Calculated properties

Task: estimate the r2SCAN+rVV10 result for a chalcopyrite CdSnSb2(112) slab.
Answer: surface energy γ 0.6 J/m^2

Task: estimate the r²SCAN result for the (101) surface of Ag2NiF4 (Pbam).
Answer: surface energy γ 0.6 J/m^2